PBEsol on r2SCAN+rVV10 geometries run on a free-standing (001) film of 6 cation layers cut from polar orthorhombic (Pca21) ZrO2, polar axis c, 1×2 cell, with 2 × (OH⁻ added on the positive face and H⁺ added on the negative face), doped with 1 Nb for Zr and 1 N for O per 53 Å² cell, dopants in the outermost cation layer at the polarization's positive face (remark: not checked against measurements; includes a lasting rearrangement of the host) finished: Nb doping energy relative to monoclinic NbON as reactant and monoclinic ZrO2 as product = -0.567 eV per Nb